Computed values

orthorhombic RuCoCu2Al2 [Fmm2] was studied in PET-OMat-S (machine-learned potential) (remark: doubtful: it relaxed to a cell whose proportions differ from the given one's by over 8%), where its mean atomic volume equals 13.3 Å³/atom.